{"formula": "P-3m1 Ag2F(01-11) on F-43m BN(110)", "xc": "r²SCAN+rVV10", "shortest interfacial contact distance [Å]": 1.44, "interface dipole (ID) [eV]": -0.10}
{"formula": "ZnAl2O4(110) with a NiSb2(110) overlayer", "xc": "r²SCAN+rVV10", "shortest interfacial contact distance [Å]": 2.07, "interface dipole (ID) [eV]": -0.28}
{"formula": "Fm-3m Rh(100) on P4/nmm WO3(001)", "xc": "r²SCAN+rVV10", "shortest interfacial contact distance [Å]": 2.04, "interface dipole (ID) [eV]": -1.25}
{"formula": "LaOF(101) with a ThNi2(0001) overlayer", "xc": "r²SCAN+rVV10", "shortest interfacial contact distance [Å]": 1.88, "interface dipole (ID) [eV]": 1.29}